At the binary-encounter-Bethe (BEB) theory on G0W0 levels//ωB97X-D3(BJ) level, gaseous Ge(OH)4 (name: tetrahydroxygermane) (remark: not checked against measurements) shows a total electron impact ionisation cross-section at 200 eV of 9.02 Å², a total electron impact ionisation cross-section at 500 eV of 5.59 Å² and a total electron impact ionisation cross-section at 1000 eV of 3.46 Å².